| Formula | System | Functional | Remark | Binding energy E_b of the vanadium 2p3/2 level with respect to the vacuum level of the surface without adsorbates (calibrated to one measured line) [eV] |
|---|---|---|---|---|
| low-cristobalite SiO₂ (101) facet terminated by single silanols at 4.9/nm² | V atom (in ClOV; bonded to O and Cl, and to 2 O of the surface) of the adsorbed product of the step O-VOCl2* + H → O-VOCl* + HCl (earlier: VOCl3 binds at O-H and loses Cl as HCl), coverage 0.61 per nm² | PBEsol ΔSCF on r²SCAN+rVV10 geometries | its lab check passed, but had no case like this; its calibration, in a metal, may not carry over; the product may have lower forms; less sure, as electrons probably drifted into a level that the hole pulls down; about the mean of a spin-split line; less sure for a transition metal in a compound | 521.80 |